First-principles data

compound	space group	case	method	remark	result
bare Pt(111)	-	surface Pt atom (bonded to 9 Pt, and to C of the adsorbate; 0.1 Å above the adsorbate-free surface's top heavy atom; one of 5 alike) beside the adsorbed product of the step Mo(CO)6 → Mo(CO)5* + CO*, coverage 0.94 per nm²	r2SCAN on r2SCAN+rVV10 geometries	the program warned about the relaxation's electronic state; the product may have lower forms	Pt Bader charge (ground state) 0.04 e; Bader atomic charge q(Pt) in the core-hole final state, hole charge counted 0.10 e; spread of initial-state Pt 4f7/2 binding-energy shifts over like sites (maximum minus minimum) 0.09 eV
substitutional fluorine impurity (F_O) in amorphous In-Ga-Zn-O of composition In:Ga:Zn = 10:1:1	-	at an O site originally bonded to In at 2.15 Å, In at 2.15 Å, In at 2.21 Å, In at 2.21 Å	HISS	a learned potential made the glass; not checked against measurements; one site in one model	incorporation energy of ½F2 into the O vacancy (initial charge 0, final charge +1, Fermi energy at the CBM, negative if exothermic) -4.59 eV; incorporation energy of ½F2 into the O vacancy (initial charge +2, final charge +1, Fermi energy at the CBM, negative if exothermic) -5.58 eV
hydrogen-terminated Si(001)-2×1 surface with one carbon atom just beneath the reaction site	-	reaction PH3(g) + H* → PH2* + H2(g) (exchange with a surface group; the two bonds swap partners) at a surface Si atom, 2.36 nm² cell	RPBE//r2SCAN+rVV10	not checked against measurements	transition-state energy relative to the adsorbed state 2.16 eV; transition-state energy relative to the separated reactants 2.30 eV; reverse activation barrier measured from the adsorbed final state 2.24 eV; overall kinetic barrier for reaction and desorption (largest cumulative climb between any state and a later one) 2.30 eV
fluorinated β-Ga2O3(010), with 11.6 F per nm²	-	ligand transfer F* + GaCl3 → Cl* + GaFCl2, which hands Cl to a top Ga atom (originally bonded to 3 F and 2 O), 1.37 nm² cell	transition-state theory on rev-vdW-DF2//r2SCAN+rVV10	r2SCAN+rVV10 missed its lab check on barriers; a higher saddle may lie on the way; a lower path may exist; the products lie above the transition state; the surface is metastable, as it has a lower form	base-10 logarithm of the forward rate constant in s⁻¹ at 150 °C, with the adsorbed state as the initial state 4.2; base-10 logarithm of the forward rate constant in s⁻¹ at 250 °C, with the adsorbed state as the initial state 5.9; base-10 logarithm of the forward rate constant in s⁻¹ at 350 °C, with the adsorbed state as the initial state 7.0
the reaction Ru(CH3C(O)CHC(CH2)O)(acac)(CO)2* → Ru(acac)(CO)2* + CH3C(O)CHC(CH2)O* on Ru(0001)	-	acac: acetylacetonate	optB88-vdW//rev-vdW-DF2	this method puts whole depositions too far uphill	surface reaction energy ΔE, each adsorbate in its own cell -0.45 eV
gaseous tetrachlorooxotungsten (WOCl4)	-	Cl atom (bonded to W; one of 4 alike), isolated molecule	r2SCAN+rVV10	-	Cl-W bond distance 2.29 Å
isolated neutral As–Pd diatomic system	-	lowest electronic state found, relative to the separate atoms	scalar-relativistic LDA	not checked against measurements	E_int at R = 0.3 Å 9365.0 eV; E_int at R = 0.35 Å 6251.4 eV; E_int at R = 0.4 Å 4379.4 eV; E_int at R = 0.45 Å 3150.6 eV; E_int at R = 0.5 Å 2239.8 eV; E_int at R = 0.6 Å 1199.2 eV
gaseous Ti(OMe)3⁺	-	singlet, cation of: trimethoxotitanium	ωB97X-D3(BJ)	-	stockholder (Hirshfeld) charge on Ti 0.98 e; Hirshfeld q(OMe) per ligand 0.01 e
amorphous HfO2 with 6.7 OH per nm²	-	reaction O-H* + RuCpEt(CO)2 → O-Ru(C5H5)(CO)2* + C2H6 (RuCpEt(CO)2 = dicarbonyl(cyclopentadienyl)(ethyl)ruthenium), 1.19 nm² cell	HSE06-D3(BJ)//r2SCAN+rVV10	not checked against measurements; one patch of a glass that a learned potential made	reaction energy to the adsorbed products, relative to the separated reactants -1.22 eV; ΔE, separated reactants → separated products -0.83 eV; energy required to desorb the gaseous product 0.39 eV
pseudomorphic Fe film on Pd(111)	-	-	r2SCAN+rVV10	this method missed its lab check on wetting; the slab's magnetism may be an artefact	per-atom energy of deposited monolayer 1 relative to the unstrained bulk metal (negative if the film wets the substrate) 0.22 eV; layer-resolved formation energy per atom, ML 2, relative to unstrained bulk metal 0.08 eV; layer-resolved formation energy per atom, ML 3, relative to unstrained bulk metal 0.13 eV; change in surface free energy from the first ML at 0 K, with the metal chemical potential set to the bulk metal 0.55 J m⁻²; adsorption energy per atom of the first monolayer, free-atom reference (positive = exothermic) 4.66 eV; overlayer-to-subsurface energy difference per atom, E_sub − E_surf, for the first ML capped by one substrate layer -0.72 eV
bulk GaN (P63mc) in which silicon occupies 6.25% of the nitrogen positions (impurity density 2.7×10²¹ cm⁻³)	-	periodic array of neutral dopants, at the undoped r2SCAN lattice, no spin-orbit coupling	LAK on r2SCAN geometries	not checked against measurements	calculated band gap Eg of the undoped host 2.704 eV
Si (silicon)	#227	PKA on the Si sublattice, bonded to 4 Si, 144-atom cell at 0 K, kicked about 3° off [-2-1-1], 59° from pointing at a bonded neighbour, on a line that passes 0.8 Å from the Si atom 4.4 Å ahead, one trajectory after a recoil of 11.9 eV	RPBE on r2SCAN geometries	not checked against measurements	highest potential energy of any trajectory frame, referenced to the ideal crystal 9.67 eV
diamond-cubic germanium	-	carbon interstitial defect, at the measured lattice, charge 0, Cs symmetry, local vibrational mode: the 2nd highest of 3	r²SCAN	the ground state's spin is unsure	harmonic isotopic shift Δν relative to ¹²C on ¹³C labeling of the defect's C atom -26.5 1/cm
gaseous W(CO)3	-	name: tricarbonyltungsten	ωB97M-V without VV10//ωB97X-D3(BJ)	-	electric dipole moment 6.80 D
SrPdIn4	#63	r2SCAN structure, axes a < c < b	HSE06 + Boltzmann transport with a constant relaxation time	the same calculation in r2SCAN missed its lab check on Hall coefficients for a constant mean free path; a component's sign depends on the scattering that is assumed	ordinary Hall coefficient for B ∥ a and ωcτ ≪ 1 at 295 K (RH < 0 for electrons) -0.423 ×10⁻¹⁰ m³/C; ordinary Hall coefficient for B ∥ b and ωcτ ≪ 1 at 295 K (RH < 0 for electrons) -0.029 ×10⁻¹⁰ m³/C; ordinary part of the weak-field Hall coefficient at 295 K for H//c (RH < 0 if electron-like) 1.95 ×10⁻¹⁰ m³/C; ordinary RH at 295 K (low-field limit, directional average, negative if electron-like) 0.499 ×10⁻¹⁰ m³/C
Au_3 on TiN(111):NH, with NH in all sites of the next N layer	-	unreacted with the surface	r2SCAN+rVV10	this method missed its lab check; an idealized termination	energy of the heaped or upright form less the flat-lying form 0.82 eV